* Zr5Ge3 (space group P63/mcm): r2SCAN average on-site IFC (Zr) 166 N/m, average on-site IFC (Ge) 149 N/m
* CaRuO4 (space group P-1): r2SCAN average on-site IFC (Ca) 104 N/m, average on-site IFC (Ru) 711 N/m, average on-site IFC (O) 221 N/m
* BiScO3 (space group Pnma): r2SCAN average on-site IFC (Bi) 178 N/m, average on-site IFC (Sc) 222 N/m, average on-site IFC (O) 138 N/m
* Ba7In(BO3)6 (space group R-3, #148): r2SCAN average on-site IFC (Ba) 84 N/m, average on-site IFC (In) 225 N/m, average on-site IFC (B) 560 N/m, average on-site IFC (O) 262 N/m
* AgVO3 (space group R-3, #148): r2SCAN average on-site IFC (Ag) 65 N/m, average on-site IFC (V) 482 N/m, average on-site IFC (O) 211 N/m
* Ag3TaSe3S (space group R3m, #160): r²SCAN+rVV10 average on-site IFC (Ag) 70 N/m, average on-site IFC (Ta) 333 N/m, average on-site IFC (Se) 139 N/m, average on-site IFC (S) 157 N/m
* KNaCdO2 (space group C2/c): r2SCAN average on-site IFC (K) 37 N/m, average on-site IFC (Na) 71 N/m, average on-site IFC (Cd) 154 N/m, average on-site IFC (O) 111 N/m
* AgZnF5 (space group P-1, #2): r2SCAN average on-site IFC (Ag) 452 N/m, average on-site IFC (Zn) 184 N/m, average on-site IFC (F) 119 N/m
* YInO3 (space group P6_3cm, #185): r2SCAN average on-site IFC (Y) 211 N/m, average on-site IFC (In) 300 N/m, average on-site IFC (O) 178 N/m
* La3CrWO6S3 (space group P6_3/m, #176): r2SCAN average on-site IFC (La) 147 N/m, average on-site IFC (Cr) 198 N/m, average on-site IFC (W) 645 N/m, average on-site IFC (O) 200 N/m, average on-site IFC (S) 128 N/m
* As2O2Cl6 (space group P2_1/c, #14): r²SCAN+rVV10 average on-site IFC (As) 462 N/m, average on-site IFC (O) 272 N/m, average on-site IFC (Cl) 105 N/m
* Ba2ScAlTe5 (space group Cmc21): r²SCAN+rVV10 average on-site IFC (Ba) 62 N/m, average on-site IFC (Sc) 86 N/m, average on-site IFC (Al) 124 N/m, average on-site IFC (Te) 82 N/m
* Ti2Ga3 (space group P4/m, #83): r2SCAN average on-site IFC (Ti) 158 N/m, average on-site IFC (Ga) 117 N/m
* Ba4Ga4SnSe12 (space group P-42_1c, #114): r²SCAN+rVV10 average on-site IFC (Ba) 57 N/m, average on-site IFC (Ga) 162 N/m, average on-site IFC (Sn) 201 N/m, average on-site IFC (Se) 107 N/m
* Ta3S4 (space group P6_3/m, #176): r2SCAN average on-site IFC (Ta) 248 N/m, average on-site IFC (S) 185 N/m
* Ba2Ag2SbP (space group P-6m2, #187): r²SCAN+rVV10 average on-site IFC (Ba) 61 N/m, average on-site IFC (Ag) 63 N/m, average on-site IFC (Sb) 115 N/m, average on-site IFC (P) 62 N/m
* Cu2InBSe4 (space group I-4): r2SCAN average on-site IFC (Cu) 59 N/m, average on-site IFC (In) 144 N/m, average on-site IFC (B) 168 N/m, average on-site IFC (Se) 160 N/m
* La2CuFeO6 (space group R-3): r²SCAN+U average on-site IFC (La) 157 N/m, average on-site IFC (Cu) 287 N/m, average on-site IFC (Fe) 285 N/m, average on-site IFC (O) 151 N/m
* Ag2TiTeO6 (space group R3, #146): r2SCAN average on-site IFC (Ag) 47 N/m, average on-site IFC (Ti) 346 N/m, average on-site IFC (Te) 679 N/m, average on-site IFC (O) 209 N/m
* AgAlTeSe (space group Cc): r²SCAN+rVV10 average on-site IFC (Ag) 50 N/m, average on-site IFC (Al) 152 N/m, average on-site IFC (Te) 126 N/m, average on-site IFC (Se) 132 N/m
* Al2CO (space group R-3m, #166): r2SCAN average on-site IFC (Al) 274 N/m, average on-site IFC (C) 345 N/m, average on-site IFC (O) 219 N/m
* CuCoO3 (space group R-3): r²SCAN+U average on-site IFC (Cu) 281 N/m, average on-site IFC (Co) 458 N/m, average on-site IFC (O) 252 N/m
* BaGe2F6 (space group C2/c, #15): r2SCAN average on-site IFC (Ba) 92 N/m, average on-site IFC (Ge) 258 N/m, average on-site IFC (F) 102 N/m
* GeSi3O8 (space group P3221): r2SCAN average on-site IFC (Ge) 646 N/m, average on-site IFC (Si) 771 N/m, average on-site IFC (O) 392 N/m